Simulation summary

crystal; space group; system; theory; surface energy σ [J m-2]
hexagonal Mg3Pt2PdGa3(10-10) slab; #189; 18.1 Å film; r2SCAN; 1.28
rhombohedral RbWCl6(11-20) slab; #166; 14.2 Å film; PET-MAD-S 1.6 (machine-learned potential); 0.05